Formula; Symmetry; Case; Theory; Remark; Isotropic ³¹P hyperfine coupling a [MHz]; Axial ³¹P hyperfine coupling b (A∥ = a + 2b) [MHz]
zinc-blende InP; F-43m; Mg on In's site next to P on In's site, charge 0, spin 1/2, about C1 symmetry, nucleus: P with 1 P at 2.27 Å and 3 In at 2.61 to 2.65 Å, 4.05 Å from the atom with the most spin; hybrid DFT (HSE06); the isotropic part lacks core polarization; 105; 20.1
zinc-blende gallium phosphide; -; osmium on the gallium site (Os_Ga), charge 0, spin 1/2, about C3v symmetry, nucleus: P with 4 Ga at 2.36 Å, 6.0 Å from the atom with the most spin, mean of 3 alike; r²SCAN on HSE06 geometries; the isotropic part lacks core polarization; 67.1; 6.53
wurtzite gallium nitride; -; pair made of phosphorus on the nitrogen site and boron on the gallium site (P_N–B_Ga), charge +1, spin 1/2, about Cs symmetry, nucleus: P with 1 B at 2.15 Å and 3 Ga at 2.25 to 2.26 Å, part of the defect and with the most spin; hybrid DFT (HSE06); "this charge is never the stable one; the isotropic part lacks core polarization"; 189; 157
alpha-quartz silica; P3221; pair made of tin on the silicon site and phosphorus on the silicon site (Sn_Si–P_Si), charge 0, spin 1/2, about C1 symmetry, nucleus: P with 4 O at 1.49 to 1.55 Å, part of the defect, 3.19 Å from the atom with the most spin; DD-PBE0 on HSE06 geometries; the isotropic part lacks core polarization; -6.57; 2.91